Calculated properties

We ran Stillinger-Weber (force field) on Hg2SeTe (space group P-4m2) (+1.8% shear strain between [110] and [001]) and found that its strain energy Es is 0.625 meV/atom and its shear stress is 0.315 GPa.

We ran MACE-MPA-0+D3(BJ) (machine-learned potential) on ordered Hf0.5Zr0.5GeO4 (space group I-4) (ε_biax = -3% in the (001) plane, all other strains zero) and found that its strain energy Es is 35.08 meV/atom and its mean biaxial stress (tension positive) is -18.99 GPa.

When La5YO9 (lanthanum yttrium oxide) (space group P3m1) (ε_biax = +2.4% in the (0001) plane) is calculated with GGA-PBE, the strain energy Es is 12.09 meV/atom and the mean biaxial stress (tension positive) is 4.918 GPa.

When ordered Sn0.25Ge0.25Si0.5O2 (space group Immm) (uniaxially strained by -1% along [100]) is calculated with CHGNet 0.3.0 (machine-learned potential), the strain energy Es is 0.960 meV/atom and the σ_uniaxial (tensile > 0) is -3.279 GPa.

We ran MACE-MPA-0 (machine-learned potential) on Sn2ZrGeSi2N8 (space group Pm) (uniaxially strained by -4.5% along [001], zero transverse strain) and found that its strain energy Es is 12.19 meV/atom and its σ_uniaxial (tensile > 0) is -4.454 GPa.

When Pb4SnS4Te (space group R3m) (+4.5% uniaxial strain along [010]) is calculated with PET-OMat-S (machine-learned potential), the strain energy Es is 7.870 meV/atom and the σ_uniaxial (tensile > 0) is 2.038 GPa.

We ran PET-OMat-S (machine-learned potential) on ordered Ge0.2Si0.8 (space group R-3m) (applied [11-20]–[1-100] shear of +1.8%) and found that its strain energy Es is 1.330 meV/atom and its shear stress is 1.117 GPa.

When zinc-blende copper(I) chloride (space group F-43m) (uniaxially strained by -1% along [001]) is calculated with GGA-PBEsol, the strain energy Es is 0.127 meV/atom and the σ_uniaxial (tensile > 0) is -0.173 GPa.

When alpha-quartz silica (space group P3_221) (ε_biax = +2.4% in the (0001) plane) is calculated with GGA-PBEsol, the strain energy Es is 2.495 meV/atom and the mean biaxial stress (tension positive) is 1.641 GPa.

We ran MACE-MPA-0 (machine-learned potential) on ordered Zr0.25Ti0.75N (space group C2/m) (ε_biax = +3% in the (010) plane) and found that its strain energy Es is 23.53 meV/atom and its mean biaxial stress (tension positive) is 11.77 GPa.

We ran PET-MAD-S 1.6 (machine-learned potential) on ordered Mg0.5Zn0.5O (space group Pmc2_1) (uniaxially strained by +2% along [100]) and found that its strain energy Es is 1.773 meV/atom and its σ_uniaxial (tensile > 0) is 2.389 GPa.

We ran GGA-PBE on SnGe2 (tin germanide) (space group P-6m2) (ε_biax = +1% in the (0001) plane) and found that its strain energy Es is 1.811 meV/atom and its mean biaxial stress (tension positive) is 1.040 GPa.